DFT results

Task: estimate the PBE result for SnPtS2Se2 (P-3m1).
Answer: calculated band gap 0.00 eV

Task: estimate the LDA result for YBr (P-3m1) (lattice fixed to that of YI).
Answer: calculated band gap 0.00 eV

Q: What does vdW-DF-cx give for WReO6 (P4/mmm) (under an applied pressure of 9 GPa)?
A: The calculated band gap is 0.00 eV.

Task: estimate the r2SCAN+D3(BJ) result for Ag5CuSn2 (Pmm2) (-1% [010] uniaxial strain).
Answer: calculated band gap 0.00 eV

Q: What does PBE give for Ba3SrTi2O8 (Amm2)?
A: The calculated band gap is 1.91 eV.

Task: estimate the LDA result for L12 MgAg3 (+1.5% (001) biaxial strain).
Answer: calculated band gap 0.00 eV

Q: What does LDA give for NaGe5 (P-421m) (-1% [110] uniaxial strain)?
A: The calculated band gap is 0.00 eV.

Q: What does GW (G₀W₀@PBE) give for InGaAlP3 (P3m1) (+2% (0001) biaxial strain, out-of-plane dimension fixed)?
A: The calculated band gap is 1.71 eV.